Computed values

| Crystal | Symmetry | Case | Functional | Remark | Result |
|---|---|---|---|---|---|
| amorphous Si3N4 surface with 4.3 NH2 nm⁻² and 4.3 NH nm⁻² | - | reaction N-H* + benzaldehyde → N-(benzaldehyde·H)*, cell footprint 1.16 nm², gas pressure set to 10 Pa | transition-state theory on optB88-vdW//r2SCAN+rVV10 | r2SCAN+rVV10 missed its lab check on sticking probabilities; its edge-sharing tetrahedra may be unusually reactive; one patch of a glass that a learned potential made; the product can fall back, so it assumes a further step that takes 1 s; the slab has a lower form | log10 of the net rate per site in s⁻¹, ignoring competing reactions (150 °C) -6.1; log10 of the net rate per site in s⁻¹, ignoring competing reactions (250 °C) -6.9; log10 of the net rate per site in s⁻¹, ignoring competing reactions (350 °C) -8.2; log10 of the net rate per site in s⁻¹, ignoring competing reactions (450 °C) -9.2 |
| splitting of an adsorbed CH species into atomic C and atomic H, both adsorbed on Co(0001) | - | - | r2SCAN+rVV10//rev-vdW-DF2 | not checked against measurements | reaction energy (each species adsorbed separately) 0.40 eV |
| Al-terminated C15 Al2Sc(100) with a flat, clean surface | - | minimal surface repeat unit | DFT (r2SCAN) | not checked against measurements | fraction of electrons reflected into another band 0.26 |
| alpha-quartz SiO2 | - | complex of an As-for-Si substitution and an Al-for-Si substitution, defect charge of 0 | DFT (r2SCAN) | such values missed their lab check | initial-state Si 2p binding-energy shift from the perfect crystal (one atom 4.1 Å from the defect's centre) -0.64 eV; initial-state Si 2p binding-energy shift from the perfect crystal (one atom 4.5 Å from the defect's centre) 0.53 eV |
| Ru(cyclo[C(CH(CH3)2)CHCHC(CH2)CHCH])(tmm) adsorbed on Ru(0001) | - | tmm: trimethylenemethane | rev-vdW-DF2 | this method missed its lab check | formation energy (against Ru(s), CH4(g) and H2(g)) 9.94 eV |
| pristine m-HfO2(001) | - | ordered monolayer of the phosphonic acid C11H25O4P (R-PO(OH)2 → RPO3H* + H*, R = 11-hydroxyundecyl, H* on a surface anion), packing density 2.53 molecules/nm², 2 per supercell | optB88-vdW on rev-vdW-DF2 geometries | not checked against measurements; protons moved, so the layer isn't quite the equation's product; includes a rearrangement of the surface | reaction energy per molecule (from the uncoated surface and the gas, negative if favourable) -5.05 eV |
| the reaction HCl* → Cl* + H* on Al/Ni-terminated NiAl(110) precovered with 8.5 O per nm² | - | 0.94 nm² cell | RPBE//rev-vdW-DF2 | the barrier may be too high, as the path starts above the reactants' lowest state; the surface itself rearranges; the layer rearranges into a higher form than its reference, and a lower one may exist; the reactant is unbound in this method, so this means little | activation barrier from the adsorbed reactant 0.77 eV |
| adsorbed MoO(HCl)(NH)Cl on β-phase Mo2N(001) with a mixed Mo–N termination | - | - | rev-vdW-DF2 | some starts fell apart, so it may be short-lived | net Bader charge on the adsorbate -1.09 e; work function change on adsorption (one adsorbate per 1.08 nm²) -0.26 eV; highest harmonic wavenumber of the adsorbate 3359 cm-1 |
| gas-phase negative ion formation via e⁻ + CHF2CF2 → C2HF3⁻ + F | - | parent molecule: 1,1,2,2-tetrafluoroethyl radical | ωB97M-V//ωB97X-D3(BJ) | not checked against measurements | thermochemical threshold energy at 0 K 3.13 eV |
| the gas-phase dissociation SiMe3(NHMe) → SiMe3 + NHMe | - | - | ωB97M-V//ωB97X-D3(BJ) | not checked against measurements | bond dissociation energy at 0 K 4.41 eV |
| one added water molecule (whole or as two hydroxyls) in amorphous InGaZnO4 of low density (5.53 g/cm³) | - | at a site beside a void where it rests at charge 0 as two hydroxyls, with O bonded to Ga at 1.94 Å, In at 2.27 Å, and O bonded to Zn at 1.94 Å, In at 2.09 Å | DD-PBE0 | a learned potential made the glass; not checked against measurements, and a related check on crystals missed; one site in one model | energy as two hydroxyls less that as the whole molecule -0.56 eV |
| 2×1 reconstruction of the clean Si(001) surface | - | reaction SiCl4(g) → SiCl3* + Cl* (dissociative adsorption; the two halves go to the two atoms of one dimer) at whichever two nearby dimer atoms give the lowest path (bare Si and bare Si), periodic surface cell, 2.36 nm² | r2SCAN+rVV10 | - | length of the new Si-Si bond in the product 2.32 Å; length of the new Cl-Si bond in the product 2.08 Å |
| an O vacancy in amorphous In-Ga oxide (In:Ga = 3:1) | - | 180-atom sample no. 8 | HISS + transition-state theory with r2SCAN prefactors | a learned potential made the glass; not checked against measurements; the highest saddle's energy is only estimated; corrected for the glass's own relaxation | log10 of the defect's diffusivity in cm²/s (charge +2, at 100 °C) -25.5; log10 of the defect's diffusivity in cm²/s (charge +2, at 200 °C) -20.0; log10 of the defect's diffusivity in cm²/s (charge +2, at 300 °C) -16.5; log10 of the defect's diffusivity in cm²/s (charge +2, at 400 °C) -14.0 |
| anatase TiO2 | I41/amd | Ag on Ti's site | r2SCAN with HSE06 band edges | - | zero phonon line (hole capture at charge -2) 2.00 eV; relaxation energy (hole capture at charge -2) 0.81 eV; mean phonon energy (hole capture at charge -2) 46 meV; lower bound on the Huang Rhys factor (hole capture at charge -2) 17.4; classical barrier to nonradiative capture (hole capture at charge -2) 0.44 eV; emission width at 300 K (hole capture at charge -2) 0.54 eV |
| TiO2 (anatase, 12 f.u.) with 2 of the Ti sites occupied by Sc and 1 of the O sites vacant | - | lowest-energy configuration found, relaxed to zero stress, space group P1, parent anatase axes with a ≤ b, single domain at 0 K and constant strain | r2SCAN+rVV10 with PBEsol's Born charges and ε∞ | this method missed its lab check; the cell is polar, so this may be a frozen ferroelectric's response | lowest principal static permittivity 21.0; middle principal static permittivity 38.6; highest principal static permittivity 44.6 |
| first saddle point along the Si–O bond-breaking path for Si(OH)2F-OSi(OH)3 (SiO2 cluster model) + HF + H3O⁺ in water | - | 3 further explicit waters, etchant at 1 mol/L, its parts already together, associative path; at this point: Si-F forms and H transfer | B3LYP-D4/C-PCM | - | Si-O distance (bond to the leaving group) 1.626 Å; magnitude of the imaginary frequency 226 cm-1; Si-F distance (forming bond) 2.224 Å; angle between the forming bond and the bond to the leaving group 83 degrees |
| bare Cu(111) slab | - | reaction SiMe3Cl → SiMe3* + Cl* (SiMe3Cl = chlorotrimethylsilane), cell footprint 0.88 nm², gas pressure set to 10 Pa | transition-state theory on optB88-vdW//r2SCAN+rVV10 | r2SCAN+rVV10 missed its lab check on sticking probabilities; the product can fall back, so it assumes a further step that takes 1 s | log10 of the net rate per site in s⁻¹, ignoring competing reactions (150 °C) -6.4; log10 of the net rate per site in s⁻¹, ignoring competing reactions (250 °C) -6.7; log10 of the net rate per site in s⁻¹, ignoring competing reactions (350 °C) -7.6; log10 of the net rate per site in s⁻¹, ignoring competing reactions (450 °C) -8.1 |
| Ru adatom on Pt(111) | - | - | RPBE | the same calculation in r2SCAN+rVV10 missed its lab check on barriers | hopping diffusion barrier in the easiest direction 0.246 eV |
| B-doped 3C-SiC (F-43m) with 6.25% of the C sites substituted (3.0×10²¹ cm⁻³) | - | neutral dopants on a regular lattice, r2SCAN cell of the dopant-free crystal, SOC off | TASK on r2SCAN geometries | not checked against measurements; the Fermi level is uncertain | Fermi level below the valence band edge 0.200 eV; Fermi level below the conduction band edge 1.833 eV |
| amorphous Ta2O5 film surface with an areal OH density of 4.7/nm² | - | reaction C2H5O* → C2H4 + O* + H* at a full inhibitor layer of ethanol (bound by EtOH + OH* → C2H5O* + H2O; 4.7 per nm²), simulation cell cross-section 1.27 nm² | transition-state theory on HSE06-D3(BJ)//r2SCAN+rVV10 | r2SCAN+rVV10 missed its lab check on layers' densities and losses; one patch of a glass that a learned potential made; the loss may only thin the layer; the slab has a lower form | log10 of the net rate per site in s⁻¹, ignoring competing reactions (150 °C) -12.1; log10 of the net rate per site in s⁻¹, ignoring competing reactions (250 °C) -7.4; log10 of the net rate per site in s⁻¹, ignoring competing reactions (350 °C) -4.2; log10 of the net rate per site in s⁻¹, ignoring competing reactions (450 °C) -1.8 |
| polar orthorhombic (Pca21) Hf0.5Zr0.5O2 with Y on 6.25% of the cation sites and F on 3.12% of the anion sites | - | zero external stress, random alloy modelled by one Hf15Zr15Y2O62F2 SQS | r2SCAN+rVV10 | - | mean Bader charge of Y 2.26 e; mean Bader charge of Hf 2.73 e; mean Bader charge of Zr 2.69 e; mean Bader charge of O -1.36 e; mean Bader charge of F -0.82 e |
| bare Mo(110) slab | - | reaction Hf(OtBu)4 → Hf(OtBu)3* + OtBu* (Hf(OtBu)4 = tetrakis(tert-butoxo)hafnium), cell footprint 1.54 nm², gas pressure set to 10 Pa | transition-state theory on r2SCAN+rVV10 | this method missed its lab check on sticking probabilities | log10 of the net rate per site in s⁻¹, ignoring competing reactions (150 °C) 4.1; log10 of the net rate per site in s⁻¹, ignoring competing reactions (250 °C) 4.0; log10 of the net rate per site in s⁻¹, ignoring competing reactions (350 °C) 4.0; log10 of the net rate per site in s⁻¹, ignoring competing reactions (450 °C) 3.9 |
| AlN(10-10) with Al-NH2 and N-H surface groups, one on each top Al and N atom | - | reaction N-AlMe(OiPr)* + NH3 → N-Al(NH2)(OiPr)* + CH4 (co-reactant's ligand exchange; following N-H* + AlMe2(OiPr) → N-AlMe(OiPr)* + CH4; the grafted Al is bonded to one N and one NH2 of the surface), periodic surface cell, 0.93 nm² | transition-state theory on HSE06-D3(BJ)//r2SCAN+rVV10 | r2SCAN+rVV10 missed its lab check on barriers; a lower path may exist | log10 of the rate of crossing the barrier in s⁻¹ (from the gas at 1 Torr, per free site, 100 °C) -20.6; log10 of the rate of crossing the barrier in s⁻¹ (from the gas at 1 Torr, per free site, 200 °C) -15.5; log10 of the rate of crossing the barrier in s⁻¹ (from the gas at 1 Torr, per free site, 300 °C) -12.1; log10 of the rate of crossing the barrier in s⁻¹ (from the gas at 1 Torr, per free site, 400 °C) -9.8; log10 of the rate constant of crossing the barrier in s⁻¹ (from the adsorbed state, 100 °C) -15.5; log10 of the rate constant of crossing the barrier in s⁻¹ (from the adsorbed state, 200 °C) -9.4 |
| MoSi2 | I4/mmm | (111) slab, C11b-type, slab thickness 16.3 Å, 1×1 surface cell, atoms relaxed, interplanar spacing at the cut 0.37 Å, Si termination on both faces, Si site at depth 0.87 Å from the outermost atom | DFT (r2SCAN) | - | outward displacement from the bulk site -0.07 Å; lateral displacement from the bulk site 0.03 Å; Bader charge -0.19 e; shortest Si-Si distance 2.374 Å |